DFT results

crystal; space group; system; method; remark; result
baddeleyite (zirconium(IV) oxide); -; hafnium–oxygen complex (Hf_Zr–Oᵢ), charge -1, spin 1/2, about C1 symmetry, nucleus: O with 2 O at 2.04 to 2.33 Å and 3 Zr at 2.11 to 2.35 Å, part of the defect and with the most spin; PBEsol on HSE06 geometries; this charge is never the stable one; "isotropic ¹⁷O hyperfine coupling a -36.2 MHz; axial ¹⁷O hyperfine coupling b (A∥ = a + 2b) -83.8 MHz; quadrupole coupling eQVzz/h of ¹⁷O -6.99 MHz; net spin on the atom (in its Voronoi cell) 0.532 electrons"
hafnium zirconate; No. 7; nitrogen–nitrogen complex (N_O–N_O), polar orthorhombic phase, Hf and Zr in alternate (001) planes, charge +1, spin 1/2, on the O site with 1 Hf and 2 Zr at a mean 2.11 Å and the O site with 1 Hf and 2 Zr at a mean 2.11 Å, about C1 symmetry, nucleus: O with 2 Zr at 2.11 to 2.34 Å and 2 Hf at 2.14 to 2.16 Å, 2.53 Å from the atom with the most spin; DD-PBE0 on HSE06 geometries; -; "isotropic ¹⁷O hyperfine coupling a -4.98 MHz; axial ¹⁷O hyperfine coupling b (A∥ = a + 2b) -1.64 MHz; quadrupole coupling eQVzz/h of ¹⁷O -1.33 MHz; net spin on the atom (in its Voronoi cell) 0.008 electrons"
m-hafnium(IV) oxide; -; sulfur–silicon complex (S_O–Si_Hf), charge -1, spin 1/2, on the O site with 4 Hf at a mean 2.20 Å, about C1 symmetry, nucleus: O with 1 Si at 1.66 Å and 2 Hf at 2.10 to 2.19 Å, 1.66 Å from the atom with the most spin; DD-PBE0 on HSE06 geometries; this charge is never the stable one; "isotropic ¹⁷O hyperfine coupling a -49.9 MHz; axial ¹⁷O hyperfine coupling b (A∥ = a + 2b) -4.44 MHz; quadrupole coupling eQVzz/h of ¹⁷O -3.19 MHz; net spin on the atom (in its Voronoi cell) 0.034 electrons"
magnesium monoxide; -; boron–boron complex (B_Mg–B_Mg), charge -1, spin 1/2, about C2v symmetry, nucleus: O with 1 B at 1.50 Å and 5 Mg at 2.10 to 2.24 Å, 1.5 Å from the atom with the most spin, mean of 2 alike; DD-PBE0 on HSE06 geometries; -; "isotropic ¹⁷O hyperfine coupling a -3.28 MHz; axial ¹⁷O hyperfine coupling b (A∥ = a + 2b) -6.24 MHz; quadrupole coupling eQVzz/h of ¹⁷O -3.88 MHz; net spin on the atom (in its Voronoi cell) 0.033 electrons"
rutile (titanium(IV) oxide); -; rhenium incorporated on the titanium sublattice, charge 0, spin 3/2, about D2h symmetry, nucleus: O with 2 Ti at 1.95 Å and 1 Re at 2.00 Å, 2.0 Å from the atom with the most spin, mean of 2 alike; r²SCAN on HSE06 geometries; in a test radical the isotropic part was over 25% off the all-electron value; "isotropic ¹⁷O hyperfine coupling a -1.01 MHz; axial ¹⁷O hyperfine coupling b (A∥ = a + 2b) 1.03 MHz"
hexagonal lanthanum sesquioxide; -; silicon–vacancy complex (Si_La–V_O), charge 0, spin 1/2, on the O site with 4 La at a mean 2.39 Å, about Cs symmetry, nucleus: O with 1 Si at 1.71 Å and 3 La at 2.57 to 2.68 Å, 4.36 Å from the atom with the most spin, mean of 2 alike; PBEsol on HSE06 geometries; this charge is never the stable one; "isotropic ¹⁷O hyperfine coupling a -1.88 MHz; axial ¹⁷O hyperfine coupling b (A∥ = a + 2b) -0.21 MHz; quadrupole coupling eQVzz/h of ¹⁷O -2.74 MHz; net spin on the atom (in its Voronoi cell) 0.002 electrons"
zinc monoxide; -; copper–silicon complex (Cu_Zn–Si_Zn), charge +2, spin 1/2, about C1 symmetry, nucleus: O with 1 Cu at 1.89 Å and 3 Zn at 1.96 to 2.01 Å, 1.89 Å from the atom with the most spin; PBEsol on HSE06 geometries; -; "isotropic ¹⁷O hyperfine coupling a -28.8 MHz; axial ¹⁷O hyperfine coupling b (A∥ = a + 2b) -21.9 MHz; quadrupole coupling eQVzz/h of ¹⁷O -2.60 MHz; net spin on the atom (in its Voronoi cell) 0.133 electrons"
rutile SnO2; P42/mnm; Ru on Sn's site, charge +1, spin 3/2, about D2h symmetry, nucleus: O with 3 Sn at 2.05 to 2.07 Å, 3.62 Å from the atom with the most spin, mean of 4 alike; HSE06; -; "isotropic ¹⁷O hyperfine coupling a -0.14 MHz; axial ¹⁷O hyperfine coupling b (A∥ = a + 2b) -0.23 MHz; quadrupole coupling eQVzz/h of ¹⁷O 6.75 MHz; field-gradient asymmetry η 0.09; net spin on the atom (in its Voronoi cell) 0.001 electrons; net p spin on the atom (in its PAW sphere) 0.001 electrons"
monoclinic indium gallium zinc oxide; No. 10; lithium–zinc complex (Li_Zn–Zn_Ga), Ga and Zn ordered in rows, charge +1, spin 3/2, about C1 symmetry, nucleus: O with 1 Ga at 1.92 Å, 1 Li at 2.00 Å and 1 Zn at 2.05 Å, 3.34 Å from the atom with the most spin; r²SCAN on HSE06 geometries; in a test radical the isotropic part was over 25% off the all-electron value; "isotropic ¹⁷O hyperfine coupling a -29.6 MHz; axial ¹⁷O hyperfine coupling b (A∥ = a + 2b) -35.6 MHz"
alpha-aluminum(III) oxide; -; yttrium–yttrium complex (Y_Al–Y_Al), charge -1, spin 1/2, about C1 symmetry, nucleus: O with 3 Al at 1.81 to 2.04 Å and 1 Y at 2.26 Å, 3.09 Å from the atom with the most spin; HSE06; -; "isotropic ¹⁷O hyperfine coupling a -51.6 MHz; axial ¹⁷O hyperfine coupling b (A∥ = a + 2b) -3.29 MHz; quadrupole coupling eQVzz/h of ¹⁷O 3.63 MHz; field-gradient asymmetry η 0.54; net spin on the atom (in its Voronoi cell) 0.057 electrons; net s spin on the atom (in its PAW sphere) 0.005 electrons"
β-gallium sesquioxide; No. 12; iron–magnesium complex (Fe_Ga–Mg_Ga), charge -1, spin 5/2, on the Ga site with 6 O at a mean 2.00 Å and the Ga site with 6 O at a mean 2.00 Å, about C1 symmetry, nucleus: O with 3 Ga at 1.85 to 2.09 Å and 1 Fe at 2.07 Å, 2.07 Å from the atom with the most spin; PBEsol on HSE06 geometries; -; "isotropic ¹⁷O hyperfine coupling a -10.0 MHz; axial ¹⁷O hyperfine coupling b (A∥ = a + 2b) -3.01 MHz; quadrupole coupling eQVzz/h of ¹⁷O -2.78 MHz; net spin on the atom (in its Voronoi cell) 0.099 electrons"
alpha-quartz germanium(IV) oxide; No. 152; sulfur incorporated on the oxygen sublattice, charge +1, spin 1/2, about C1 symmetry, nucleus: O with 2 Ge at 1.74 to 1.75 Å, 2.94 Å from the atom with the most spin; DD-PBE0 on HSE06 geometries; a lower, rearranged state exists; "isotropic ¹⁷O hyperfine coupling a -2.01 MHz; axial ¹⁷O hyperfine coupling b (A∥ = a + 2b) -3.55 MHz; quadrupole coupling eQVzz/h of ¹⁷O -7.64 MHz; net spin on the atom (in its Voronoi cell) 0.018 electrons"